SrHfS3 (space group Cmcm) by M08-SO → calculated E_gap 3.99 eV
Nb3Si2 (space group P4/mbm) by N12 → calculated E_gap 0.00 eV
Al2NP (space group R3m) by PBEsol+D3 → calculated E_gap 0.00 eV
Al4PAsSb2 (space group Cm), -3% uniaxial strain along [001] by RS-DDH → calculated E_gap 1.40 eV
Co4Rh5Zn (space group P4/mmm), +2% uniaxial strain along [100] by DFT-r2SCAN → calculated E_gap 0.00 eV
BaCu2TiS4 (space group I222) by GW (G0W0@HSE06) → calculated E_gap 1.99 eV
FeCu3 (space group I4/mmm) by HSE03 → calculated E_gap 0.00 eV
ReSTe (space group F-43m), +1% biaxial strain in the (111) plane by DFT-PBEsol → calculated E_gap 0.00 eV